Q: What does r²SCAN+rVV10 give for tetrakis(dimethylamido)hafnium adsorbed on a full inhibitor layer of octylphosphonic acid (bound by OctPO3H2 → PC8H18O3* + ½ H2; 5.4 per nm²) on bare W(110) (1.48 nm² cell)?
A: The shortest H(molecule)–H(inhibitor) distance is 2.20 angstrom, the precursor Hf height above the top non-hydrogen atom of the undisturbed layer is 3.0 angstrom and the total Bader charge of the adsorbed molecule is 0.01 e.

Task: estimate the transition-state theory on r²SCAN+rVV10 result for the reaction O-H* + Hf(MeCp)2Me2 → O-Hf(MeCp)2Me* + CH4 (Hf(MeCp)2Me2 = dimethylbis(methylcyclopentadienyl)hafnium) on amorphous MoO₃ with an OH density of 4.1 nm⁻², as a model of native Mo oxide (1.46 nm² cell, gas at 10 Pa) (remark: this method missed its lab check on sticking probabilities; from a constrained structure, not a true saddle; one patch of a glass that a learned potential made; with estimated vibrations).
Answer: Arrhenius activation energy of the reaction from the adsorbed state at 250 °C 0.42 eV, log10(A / s⁻¹) for the reaction from the adsorbed state at 250 °C 12.0, log k (base 10, k in s⁻¹) for the surface reaction from the adsorbed state at 250 °C 7.9 and log10 of the reactive sticking probability at 250 °C -1.2

Task: estimate the transition-state theory on HSE06-D3(BJ)//r²SCAN+rVV10 result for bis(cyclopentadienyl)ruthenium adsorbed on m-HfO₂(1̄11) with surface hydroxyls present as bridging OH (2.3 nm⁻²) and terminal OH (2.3 nm⁻²) (1.31 nm² cell) (remark: not checked against measurements; the reference surface relaxed to a lower form).
Answer: activation energy for molecular desorption from the Arrhenius equation at 250 °C 0.85 eV, log10 k_des (k_des in s⁻¹) for desorption of the intact molecule at 150 °C 6.2, log10 k_des (k_des in s⁻¹) for desorption of the intact molecule at 250 °C 8.1, log10 k_des (k_des in s⁻¹) for desorption of the intact molecule at 350 °C 9.4 and log10 k_des (k_des in s⁻¹) for desorption of the intact molecule at 450 °C 10.4

Task: estimate the transition-state theory on r²SCAN+rVV10 result for bis(ethylcyclopentadienyl)ruthenium adsorbed on a full inhibitor layer of diethyl sulfide (bound by Et2S → C2H5S* + C2H5*; 2.2 per nm²), less one molecule per cell, on bare TiN(100) surface (1.78 nm² cell) (remark: not checked against measurements; with estimated vibrations).
Answer: activation energy for molecular desorption from the Arrhenius equation at 250 °C 1.07 eV, lg(A/s⁻¹) for desorption of the undissociated molecule, T = 250 °C 18.2, log10 k_des (k_des in s⁻¹) for desorption of the intact molecule at 150 °C 5.5, log10 k_des (k_des in s⁻¹) for desorption of the intact molecule at 250 °C 8.0 and log10 k_des (k_des in s⁻¹) for desorption of the intact molecule at 350 °C 9.6

Task: estimate the optB88-vdW//r²SCAN+rVV10 result for the reaction [C4H9S]* + Hf(MeCp)2Me2 → Me* + [C4H9S]Hf(MeCp)2Me (Hf(MeCp)2Me2 = dimethylbis(methylcyclopentadienyl)hafnium) at a full inhibitor layer of butanethiol (bound by BuSH → C4H9S* + ½ H2; 6.1 per nm²), less one molecule per cell, on clean Cu(111) (1.48 nm² cell) (remark: not checked against measurements; an inhibitor lifts off the surface, over an unknown barrier; from a constrained structure, not a true saddle).
Answer: ETS relative to the separated reactants 3.02 eV and activation barrier from the adsorbed state 3.93 eV

Q: What does transition-state theory on HSE06-D3(BJ)//r²SCAN+rVV10 give for the reaction O-[C10H23Si]* + MoO2Cl2 → O-MoOCl2(O[C10H23Si])* at a full inhibitor layer of (dimethylamino)dimethyl(octyl)silane (bound by SiMe2(nOct)(NMe2) + H* → SiC10H23* + C2H7N; 2.8 per nm²) on amorphous SiO₂ with 4.1 OH/nm² (1.45 nm² cell, gas at 10 Pa) (remark: not checked against measurements; an unconfirmed saddle; one patch of a glass that a learned potential made; the product can fall back, so it assumes a further step that takes 1 s; the slab has a lower form; with estimated vibrations)?
A: The lg(r_net / s⁻¹) per site, competing pathways excluded, T = 250 °C is -15.5, the lg(r_net / s⁻¹) per site, competing pathways excluded, T = 400 °C is -12.8 and the lg(r_net / s⁻¹) per site, competing pathways excluded, T = 550 °C is -12.8.

Task: estimate the transition-state theory on HSE06-D3(BJ)//r²SCAN+rVV10 result for the reaction C4H9O3P* + H* → C4H10 + O3P* at a full inhibitor layer of butylphosphonic acid (bound by BuPO3H2 → PC4H10O3* + H*; 2.8 per nm²) on wurtzite CoO(0001) with 5.7 bridging OH per nm² (a model of cobalt's native oxide) (1.40 nm² cell) (remark: r2SCAN+rVV10 missed its lab check on layers' densities and losses; a product that is written as adsorbed lies loose; its electronic state is in doubt; other bonds change too; the loss may only thin the layer).
Answer: lg(r_net / s⁻¹) per site, competing pathways excluded, T = 150 °C -29.4, lg(r_net / s⁻¹) per site, competing pathways excluded, T = 250 °C -20.2, lg(r_net / s⁻¹) per site, competing pathways excluded, T = 350 °C -14.1 and lg(r_net / s⁻¹) per site, competing pathways excluded, T = 450 °C -9.7

Q: What does r²SCAN+rVV10 give for RuO4 adsorbed on (2×1)-reconstructed Si₀.₅Ge₀.₅(100) with each dimer atom capped by one H (1.22 nm² cell) (remark: not checked against measurements; a lower, reacted state exists; one random arrangement of the alloy)?
A: The non-dissociative adsorption energy (negative if bound) is -0.43 eV.

Q: What does HSE06-D3(BJ)//r²SCAN+rVV10 give for the reaction Cl* + Hf(NMe2)4 → NMe2* + HfCl(NMe2)3 (Hf(NMe2)4 = tetrakis(dimethylamido)hafnium) on β-Si₃N₄(0001) slab with surface densities of 6.0 nm⁻² for Cl and 6.0 nm⁻² for NH (1.50 nm² cell) (remark: not checked against measurements)?
A: The E(adsorbed products) − E(separated reactants) is -1.48 eV, the net reaction energy with reactants and products at infinite separation is -0.83 eV and the E_des of the gaseous product is 0.66 eV.

Task: estimate the HSE06-D3(BJ)//r²SCAN+rVV10 result for the reaction N-H* + MoO2Cl2 → N-MoO2Cl* + HCl on dimerized Si(100)-(2×1) slab bearing one NH₂ per dimer along one side of the row and one H per dimer along the other (1.18 nm² cell) (remark: r2SCAN+rVV10 missed its lab check on barriers).
Answer: activation barrier from the adsorbed state 0.51 eV and ETS relative to the separated reactants -0.83 eV

Task: estimate the ωB97M-V//r²SCAN+rVV10 result for the reaction Ru(tmm)(CO)3 → Ru(tmm)(CO)2* + CO (Ru(tmm)(CO)3 = tricarbonyl(trimethylenemethane)ruthenium) at a full inhibitor layer of aniline (bound by aniline + OH* → C6H6N* + H2O; 3.3 per nm²) on hydroxylated hexagonal La2O3(0001), with 10.0 OH per nm² (1.20 nm² cell) (remark: not checked against measurements; from a constrained structure, not a true saddle; the slab has a lower form; the surface has many forms, and lower ones may exist).
Answer: ETS relative to the separated reactants 3.03 eV, activation barrier from the adsorbed state 3.80 eV and increase in TS energy caused by the inhibitor, relative to the uninhibited surface, each at its best site 2.23 eV

Task: estimate the RPBE//r²SCAN+rVV10 result for an inhibitor layer of butylphosphonic acid (bound by BuPO3H2 → PC4H10O3* + ½ H2) on bare Pt(111) (1.67 nm² cell) (remark: r2SCAN+rVV10 missed its lab check on layers' densities and losses; this form may be reached only by further steps).
Answer: incremental reaction energy per molecule from 0 to 0.6 molecules per nm² 0.94 eV

Q: What does transition-state theory on r²SCAN+rVV10 give for tetrakis(dimethylamido)hafnium adsorbed on distorted cubic TaN(100), bare (1.54 nm² cell) (remark: not checked against measurements; a structure isn't fully relaxed; includes a rearrangement of the surface; the ideal slab's distortion is peculiar to this cell)?
A: The activation energy for molecular desorption from the Arrhenius equation at 250 °C is 4.23 eV, the lg(A/s⁻¹) for desorption of the undissociated molecule, T = 250 °C is 23.8, the log10 k_des (k_des in s⁻¹) for desorption of the intact molecule at 150 °C is -26.6, the log10 k_des (k_des in s⁻¹) for desorption of the intact molecule at 250 °C is -16.9, the log10 k_des (k_des in s⁻¹) for desorption of the intact molecule at 350 °C is -10.4 and the log10 k_des (k_des in s⁻¹) for desorption of the intact molecule at 450 °C is -5.7.

Task: estimate the r²SCAN+rVV10 result for the reaction MoF6 → MoF5* + F* on disordered RuO₂ layer on Ru(0001), with 3.8 OH per nm² (a model of ruthenium's native oxide) (1.57 nm² cell) (remark: not checked against measurements; a structure isn't fully relaxed; one patch of a glass that a learned potential made).
Answer: E(adsorbed products) − E(separated reactants) -1.07 eV

Task: estimate the rev-vdW-DF2//r²SCAN+rVV10 result for the reaction O-H* + MoF6 → O-MoF5* + HF at a full inhibitor layer of butylphosphonic acid (bound by BuPO3H2 + OH* → PC4H10O3* + H2O; 5.4 per nm²), less one molecule per cell, on amorphous Al2O3 with 7.2 OH per nm² (1.11 nm² cell) (remark: not checked against measurements; one patch of a glass that a learned potential made; the reference layer relaxed to a lower form; the slab has a lower form).
Answer: increase in TS energy caused by the inhibitor, relative to the uninhibited surface, each at its best site 0.91 eV

Task: estimate the transition-state theory on rev-vdW-DF2//r²SCAN+rVV10 result for the reaction CoCp(CO)2 → C7H4CoO2* + H* (by C-H scission; CoCp(CO)2 = dicarbonyl(cyclopentadienyl)cobalt) on clean Co(0001) (0.84 nm² cell, gas at 10 Pa) (remark: this method missed its lab check on sticking probabilities; with estimated vibrations).
Answer: Arrhenius activation energy of the reaction from the adsorbed state at 250 °C 0.75 eV, log k (base 10, k in s⁻¹) for the surface reaction from the adsorbed state at 250 °C 6.0 and log10 of the reactive sticking probability at 250 °C 0.0